Simulation summary

According to r2SCAN+rVV10, one NH3 molecule in organosilicate glass (SiCOH) with 25% of its bridges as Si-CH$_2$-Si (Si$_{32}$C$_{16}$O$_{48}$H$_{32}$ model) (remark: not checked against measurements; the glass is a bond-switching model) has a solution energy at the lowest site (from the free gas, negative if bound, median over 5 cells) of -0.49 eV and a solution energy at the lowest site with zero-point energy (from the free gas, negative if bound, median over 5 cells) of -0.43 eV.
According to r2SCAN on r2SCAN+rVV10 geometries, one CO molecule in porous organosilicate glass (SiCOH) with two methyl groups to three Si (modelled as Si27C18O45H54) (remark: not checked against measurements; the glass is a bond-switching model) has a solution energy at the lowest site (from the free gas, negative if bound, median over 5 cells) of -0.07 eV.
At the rev-vdW-DF2 on r2SCAN+rVV10 geometries level, one H2 molecule in hydrogen-free a-SiOC containing 9 at.% carbon (Si$_{42}$C$_{10}$O$_{64}$ cell) (remark: not checked against measurements; the glass is a bond-switching model) shows a solution energy at the lowest site (from the free gas, negative if bound, median over 5 cells) of -0.14 eV.
According to rev-vdW-DF2 on r2SCAN+rVV10 geometries, one Ar atom in low-density amorphous form of SiO$_2$ (remark: not checked against measurements; the glass is a bond-switching model) has a solution energy at the lowest site (from the free gas, negative if bound, median over 5 cells) of -0.21 eV.
At the r2SCAN on r2SCAN+rVV10 geometries level, one Ar atom in amorphous C$_{96}$H$_{54}$ (a-C:H, [H] = 36 at.%) (remark: not checked against measurements; the glass is a bond-switching model) shows a solution energy at the lowest site (from the free gas, negative if bound, median over 5 cells) of -0.04 eV.
At the r2SCAN on r2SCAN+rVV10 geometries level, one Kr atom in amorphous Si3N4 (remark: not checked against measurements; a learned potential made the glass) shows a solution energy at the lowest site (from the free gas, negative if bound, median over 5 cells) of 2.26 eV.
At the r2SCAN+rVV10 level, one Ar atom in amorphous HfO2 (remark: not checked against measurements; a learned potential made the glass) shows a solution energy at the lowest site (from the free gas, negative if bound, median over 5 cells) of 1.58 eV and a solution energy at the lowest site with zero-point energy (from the free gas, negative if bound, median over 5 cells) of 1.62 eV.
At the PBE0-D3(BJ) on r2SCAN+rVV10 geometries level, one Kr atom in fluorosilicate glass (SiOF) with 7% F (modelled as Si36F8O68) (remark: not checked against measurements; the glass is a bond-switching model) shows a solution energy at the lowest site (from the free gas, negative if bound, median over 5 cells) of -0.28 eV.